Computed values

| crystal | space group | method | formation energy [eV per atom] | measured |
|---|---|---|---|---|
| FeTl$_3$F$_6$ | R$\bar{3}$, rhombohedral | DFT (PBE) | -1.98 | - |
| WFeHg$_2$O$_6$ | P1, triclinic | r2SCAN+U | -1.40 | - |
| NiCo$_2$Si$_6$ | P$\bar{3}$m1, trigonal | DFT (PBE) | -0.46 | - |
| SnPtTe | Pca2$_1$, orthorhombic | DFT (r2SCAN) | -0.56 | - |
| ScZr2TaO8 | I-42m | DFT (r2SCAN) | -3.56 | - |
| Mo$_2$Si$_2$N$_5$ | R3m, rhombohedral | DFT (r2SCAN) | -0.94 | - |
| PdZn$_2$O$_4$ | Imma, orthorhombic | DFT (r2SCAN) | -1.16 | - |
| BaSiS3 | P212121 | r2SCAN+rVV10 | -1.57 | - |
| C$_2$H$_2$Cl$_2$ | P2$_1$/c, monoclinic | rev-vdW-DF2 | -0.08 | - |
| Rb2Ti2O5 | C2/m | DFT (r2SCAN) | -2.90 | - |
| post-perovskite IrCaO$_3$ | - | DFT (PBE) | -1.68 | - |
| Li5NBr2 | P4/mmm | DFT (PBE) | -0.87 | - |
| TlSc$_2$ | P6$_3$/mmc, hexagonal | DFT (r2SCAN) | -0.37 | - |
| YLa$_2$Ge$_6$ | Amm2, orthorhombic | DFT (r2SCAN) | -0.66 | - |
| MnSr$_2$NaH$_6$ | Fm$\bar{3}$m, cubic | DFT (r2SCAN) | -0.43 | - |
| FeCoF$_6$ | R$\bar{3}$, rhombohedral | DFT (PBE) | -1.97 | - |
| Na$_3$Rb$_2$Cs$_3$Br$_8$ | Pmmm, orthorhombic | r2SCAN+rVV10 | -1.87 | - |
| Fe$_2$SrO$_4$ | P2$_1$/m, monoclinic | r2SCAN+U | -2.12 | - |
| Ba2TiMoO6 | P4/mmm | DFT (r2SCAN) | -3.02 | - |
| NH4Br2 | I4mm | r2SCAN+rVV10 | -0.49 | - |
| VTiSr$_2$O$_6$ | P4/mmm, tetragonal | DFT (r2SCAN) | -3.24 | - |
| CoO(OH)·H$_2$O | P1, triclinic | r2SCAN+rVV10 | -1.15 | Co(OH)3 (phase not stated): formation enthalpy = -174.6 kcal/mol (298 K) |
| Mo$_2$BaO$_4$ | P2/c, monoclinic | r2SCAN+U | -2.28 | - |
| Pt$_3$Tl$_2$S$_4$ | Immm, orthorhombic | r2SCAN+rVV10 | -0.49 | - |
| antiperovskite AlDy$_3$C | - | r2SCAN+rVV10 | -0.54 | - |
| MnBF$_6$ | P2$_1$, monoclinic | r2SCAN+U+rVV10 | -2.84 | - |
| LiPN2 | Pna21 | DFT (r2SCAN) | -0.96 | - |
| Mg$_3$BN$_3$ | P4/mmm, tetragonal | DFT (r2SCAN) | -0.99 | - |
| CaBaP$_2$S$_6$ | Pc, monoclinic | DFT (PBE) | -1.12 | - |
| Fe$_3$SbAs$_2$O$_{12}$ | I4$_1$md, tetragonal | r2SCAN+U | -1.54 | - |
| NbSeI$_3$ | P2/c, monoclinic | r2SCAN+rVV10 | -0.63 | - |
| Ni$_2$TiSi$_2$ | I4/mmm, tetragonal | r2SCAN+rVV10 | -0.66 | - |